Within GGA-PBEsol, a film, in (001) orientation, of ZrO2 (about 8 Å thick, with S for the outermost O) is found to have an IP of 6.68 eV.
Within r²SCAN, a substitutional Cd impurity at the In site in RaIn2P2 [No. 194] (1 in 12) (remark: doubtful: the moment doesn't fit the electron count, so bands are partly filled on this k-mesh) is found to have a total magnetization of the cell of 0.782 μ_B and a highest spin moment of any atom of 0.071 μ_B.
The (010) surface of CrIr2Rh [Ama2] (9.3 Å film) was studied in DFT-LDA (remark: doubtful), where its electron work function equals 5.23 eV.
Within GGA-PBEsol, the In2GaTe3(100) surface [No. 12] (19.2 Å film) is found to have a surface energy of 0.34 J/m².
Within SevenNet-0 (machine-learned potential), a substitutional Ti impurity at the Zr site (next to 5 Rh and 3 Ru) in Zr3RuRh2 [No. 164] (1 in 18) is found to have a substitutional energy of -0.04 eV.
Within HSE, a neutral vacant Hg site (next to 1 Se and 3 Te) in Hg2ZnSeTe2 [No. 156] (24-atom cell) is found to have a computed widest band gap in the vicinity of the Fermi level of 0.378 eV and a computed highest occupied to lowest unoccupied eigenvalue gap of 0.000 eV.
Within MACE-MPA-0 (machine-learned potential), a neutral vacant Te site (site 4 of 5) in MgCd5STe5 [No. 156] (36-atom cell, from the pure elements) is found to have a ΔE_f of 2.55 eV.
the ZnVO3(100) surface [No. 62] (5.1 Å film) was studied in r²SCAN+D3(BJ), where its IP equals 4.75 eV.
Within GGA-PBEsol, Ga substituting for Mo in Mg2Mo3O8 [P63mc] (1 in 6) (remark: doubtful: a label or description may not fit the structure that was computed) is found to have a near-Fermi-level density of states (DOS, window half-width ≈ 0.4 eV) of 0.136 states/eV per atom.
Zn substituting for Ga in Sc2Ni4GaGe3 [P-4m2] (1 in 4) was studied in PET-MAD-S 1.6 (machine-learned potential), where its substitutional energy equals 0.37 eV.
Tl2CuAsO4 [No. 4] was studied in HSE, where its computed widest band gap in the vicinity of the Fermi level equals 3.168 eV and its computed highest occupied to lowest unoccupied eigenvalue gap equals 3.168 eV.
Within r²SCAN, a substitutional Ag impurity at the Cu site in V5Cu [No. 12] (1 in 4) is found to have an a of 4.328 Å, a unit-cell parameter b of 12.09 Å, a cell parameter along the c axis of 3.025 Å, a mean dopant–neighbour distance over the 14 closest atoms of 2.801 Å and a volume change per atom of 1.758 %.